- monoclinic B4 Co1 Ni3 [Cm]: DFT-LDA DOS near E_F (about ±0.4 eV) 0.393 states/eV per atom
- tetragonal Ba1 In3 Zn1 [I4mm], substitutional Al on the Zn site, 1 in 5: HISS DOS near E_F (about ±0.4 eV) 0.252 states/eV per atom
- monoclinic aluminum oxide [Pm], substitutional F on the O site (site 8 of 9), 1 in 18: r²SCAN+D3(BJ) substitutional energy 3.12 eV
- tetragonal Ba1 Ge4 Pd4(001) surface [I4/m], 9.5 Å film: DFT (PBEsol) E_vac − E_F 4.67 eV
- monoclinic LaTaO4 [P21/c], C substituting for O (site 3 of 4), 3.12% C: HSE06 hybrid DFT calculated maximum gap around the Fermi energy 2.493 eV, calculated HOMO-LUMO gap 2.493 eV, total spin moment m_s of the cell 2 Bohr magnetons, maximum spin magnetic moment on a single atom 1.084 Bohr magnetons
- rhombohedral Ge2 Ir1 Ni1 Si2 [R-3m], neutral Si-on-Ir antisite, 24-atom cell: r2SCAN meta-GGA DOS near E_F (about ±0.4 eV) 0.307 states/eV per atom
- rhombohedral Fe5 Mn3(11-20) surface [R-3m], 6.1 Å film: DFT (PBEsol) (remark: doubtful: the cells may be in different spin or electronic states, so their differences needn't come from the stated change) total magnetic moment per atom 0.22 μB/atom
- UAs [Fm-3m]: DFT (PBEsol) DOS near E_F (about ±0.4 eV) 2.850 states/eV per atom, spin polarization near E_F 71.46 %, maximum spin magnetic moment on a single atom 1.865 Bohr magnetons [measured: ordered moment = 1.9 μB (NaCl type, for U, type I phase, 63-127 K)]
- Ba3Sr, (001) film, about 14 Å thick ({110} on the underlying cubic axes): DFT (PBEsol) lattice parameter along the a axis 9.618 Å, b lattice parameter 13.67 Å, nearest-neighbor distance averaged over all atoms 4.114 Å, thickness between the outermost atoms 10.23 Å
- cubic In1 Ni4 Pd1 [F-43m], substitutional Pb on the In site, 1 in 4: HISS DOS near E_F (about ±0.4 eV) 0.555 states/eV per atom
- hexagonal Fe6 Si1 Sn2 [P-62m]: PET-OMat-S (machine-learned potential) bulk modulus K 111 GPa
- hexagonal Ca1 Hg1 O2(11-20) surface [P63/mmc], 3.6 Å film: DFT-LDA conduction band minimum below the vacuum level 3.08 eV
- In1 Sr4 Zn1, (110)-oriented slab, about 8 Å thick, with Ga for the outermost In: optB88-vdW DOS near E_F (about ±0.2 eV) 0.860 states/eV per atom
- orthorhombic Ga1 Ir1 La1 Y1(010) surface [Amm2], 4.2 Å film: HISS DOS near E_F (about ±0.2 eV) 0.508 states/eV per atom
- TiTa4NbC6 [Pmm2], Mn substituting for Ti, 1 in 4: r2SCAN meta-GGA DOS near E_F (about ±0.4 eV) 0.324 states/eV per atom, spin polarization near E_F 5.83 %, total spin moment m_s of the cell 3.481 Bohr magnetons, maximum spin magnetic moment on a single atom 3.279 Bohr magnetons
- tetragonal Ba1 Mn1 P2 Rh1 [I-4m2]: r2SCAN meta-GGA V/N 19.2 Å³ per atom